Calculated properties

Q: What does r²SCAN give for Cd3BiI3 (Pm)?
A: The K_0 is 12 GPa.

Task: estimate the rVV10 result for PtS2Te2Zr (P3m1).
Answer: K_0 34 GPa